Calculated properties

Formula, Case, Functional, Remark, Phonon heat conductivity at a temperature of 200 K [W/m·K], Phonon heat conductivity at a temperature of 400 K [W/m·K], Phonon heat conductivity at a temperature of 600 K [W/m·K]
3C-silicon carbide, "O-on-C substitution (OC), charge +2, no free-carrier scattering, 1e20 defects/cm³", PBEsol (partly with r2SCAN force constants) + T-matrix and Boltzmann transport, the same calculation in r2SCAN missed its lab check on dopants that give free carriers; the defect's scattering is probably a little low; may not be converged in the phonon mesh, 434, 210, 142